{"formula": "SnSSe", "case": "sheet, +1% biaxial strain in its plane", "xc": "DFT-PBEsol", "E_strained − E_unstrained [meV atom⁻¹]": 1.795, "mean normal membrane stress (tension positive) [N/m]": 0.827}
{"formula": "In4PAs3", "sg": "Pm", "xc": "PET-OMAD-S (machine-learned potential)", "Hill-averaged shear modulus GH [GPa]": 25.61, "Hill Young's modulus EH [GPa]": 66.60, "Poisson's ratio (Hill)": 0.300, "Vickers hardness HV from an empirical formula [GPa]": 3.867, "aggregate compressional wave velocity VP [km/s]": 4.077, "transverse sound velocity vt of the polycrystalline aggregate [km/s]": 2.179}